HSE06 predicts that monoclinic Sr2Ti3O8 (C2/m, no. 12) has a theoretical smallest direct gap of 4.66 eV.

phonons alone in PBEsol, at 300 K predicts that Pd5InAl (P4/mmm) has an electronic mean free path ℓ at T = 300 K of 17.3 nm.

r²SCAN predicts that Th2N2I (I4/mmm) has a net magnetization of 0.2 μ_B/atom.

r²SCAN gives trigonal caesium hexafluorohafnate (P-3m1, no. 164) an ion-clamped dielectric constant (r²SCAN) of 2.23.

HSE06 gives MnWN2 (R3m) a theoretical smallest direct gap of 1.79 eV.

r2SCAN+rVV10 predicts that cubic Tl2PdCl6 (Fm-3m, no. 225) has a net magnetization of 0.0 μ_B/atom.

r2SCAN+rVV10 predicts that tetragonal BaCaSb (I4/mmm, no. 139) has a formation energy of -1.2 eV atom⁻¹.

r2SCAN+rVV10 predicts that HgCd2 (I4/mmm) has a net magnetization of 0.0 μ_B/atom.